Calculations on cuprite (cuprous oxide) (sheared by +3% between the [001] and [110] axes) with PBE+D3(BJ) (remark: doubtful) yield a mh* (harmonic average over directions) of 0.478 mₑ. In the lab, unstrained Cu2O (Pn-3m) shows a hole mass of 0.58 m_e (cyclotron resonance).
Calculations on ordered Mg₀.₂₅Zn₀.₇₅O [Pmm2, #25] (under biaxial strain of +0.75% in the (001) plane) with SCAN yield a volume of 11.8 A^3/atom.